Computed values

| Crystal | Case | Theory | Remark | Result |
|---|---|---|---|---|
| gas-phase ligand exchange NbH3Cp2 + AlCl3 → NbH3CpCl + AlCpCl2 | - | PW6B95-D3(BJ)//ωB97X-D3(BJ) | not checked against measurements | enthalpy change from reactants to products at 298 K 129.6 kJ mol⁻¹ |
| single interstitial Ni atom in a-TiSi2O6 | total cell charge 0, mean over cells of the lowest-energy site | r²SCAN+rVV10 on r²SCAN geometries | not checked against measurements; a learned potential made the glass; an electronic state is unsure | solution energy relative to bulk Ni 1.49 eV; E_sol (ref. free Ni atom) -3.35 eV |